B2GP-PLYP-D3(BJ)//ωB97X-D3(BJ) run on gas-phase dissociative ionization e⁻ + SnCl2(OiPr) → SnCl(OiPr) + Cl⁺ + 2 e⁻ (remark: not checked against measurements) finished: 0 K thermochemical limit for the reaction = 14.59 eV
ωB97M-V//ωB97X-D3(BJ) run on the gas-phase dissociative electron attachment e⁻ + Et2S → CH3CH2SCH2CH2 + H⁻, parent molecule: diethyl sulfide (remark: not checked against measurements) finished: 0 K thermochemical limit for the reaction = 3.49 eV
r²SCAN-D4//ωB97X-D3(BJ) run on the gas-phase dissociative ionization e⁻ + MoOF3 → MoF3 + O⁺ + 2 e⁻ (remark: not checked against measurements) finished: 0 K thermochemical limit for the reaction = 19.95 eV
PBE0-D3(BJ)//ωB97X-D3(BJ) run on gas-phase dissociative ionization e⁻ + CuCp(PH3) → CuCp⁺ + PH3 + 2 e⁻ (remark: not checked against measurements) finished: 0 K thermochemical limit for the reaction = 9.27 eV
B2GP-PLYP-D3(BJ)//ωB97X-D3(BJ) run on gas-phase dissociative ionization e⁻ + ZrMeCl2 → ZrCl2 + CH3⁺ + 2 e⁻ (remark: not checked against measurements) finished: 0 K thermochemical limit for the reaction = 12.89 eV
CCSD(T)//ωB97X-D3(BJ) run on gas-phase RuF2(CO)⁺ production via e⁻ + RuF2(CO)2 → RuF2(CO)⁺ + CO + 2e⁻ (remark: not checked against measurements; a ground state's spin is unsure) finished: 0 K thermochemical limit for the reaction = 10.68 eV
ωB97M-V//ωB97X-D3(BJ) run on gas-phase ion-pair formation e⁻ + SiCl(OMe)2 → SiCl(OMe)⁻ + OCH3⁺ (rearranged) + e⁻ (remark: not checked against measurements) finished: 0 K thermochemical limit for the reaction = 9.50 eV
CCSD(T)//ωB97X-D3(BJ) run on electron-induced loss of a singly charged chlorine cation from gas-phase AlCl2(OH) leaving neutral AlCl(OH) and 2 free electrons (remark: not checked against measurements) finished: 0 K thermochemical limit for the reaction = 17.94 eV
B2GP-PLYP-D3(BJ)//ωB97X-D3(BJ) run on gas-phase dissociative electron attachment e⁻ + Si(NHtBu) → Si⁻ + NHtBu (remark: not checked against measurements) finished: 0 K thermochemical limit for the reaction = 2.93 eV
r²SCAN-D4//ωB97X-D3(BJ) run on gas-phase dissociative ionization e⁻ + BCl2(OPh) → BCl(OPh)⁺ + Cl + 2 e⁻ (remark: not checked against measurements) finished: 0 K thermochemical limit for the reaction = 11.67 eV
r²SCAN-D4//ωB97X-D3(BJ) run on gas-phase dissociative electron attachment e⁻ + AlEtCl → AlEt + Cl⁻ (remark: not checked against measurements) finished: 0 K thermochemical limit for the reaction = 0.43 eV
r²SCAN-D4//ωB97X-D3(BJ) run on gas-phase dissociative electron attachment e⁻ + MoO2(OMe) → MoO2 + OCH3⁻ (remark: not checked against measurements) finished: 0 K thermochemical limit for the reaction = 2.96 eV
B2GP-PLYP-D3(BJ)//ωB97X-D3(BJ) run on electron-induced dipolar dissociation of gaseous GeCl(NH2)3 into Cl⁻ and Ge(NH2)3⁺ (remark: not checked against measurements) finished: 0 K thermochemical limit for the reaction = 6.74 eV
PBE0-D3(BJ)//ωB97X-D3(BJ) run on electron-induced dipolar dissociation of gaseous ZrFCl into Cl⁻ and ZrF⁺ (remark: not checked against measurements) finished: 0 K thermochemical limit for the reaction = 8.42 eV
ωB97M-V//ωB97X-D3(BJ) run on the gas-phase dissociative ionization e⁻ + AsH2(tBu) → AsH(tBu)⁺ (rearranged) + H + 2 e⁻ (remark: not checked against measurements) finished: 0 K thermochemical limit for the reaction = 10.73 eV
B2GP-PLYP-D3(BJ)//ωB97X-D3(BJ) run on the gas-phase dissociative electron attachment e⁻ + GaMe3 → GaMe2⁻ + CH3 (remark: not checked against measurements) finished: 0 K thermochemical limit for the reaction = 2.24 eV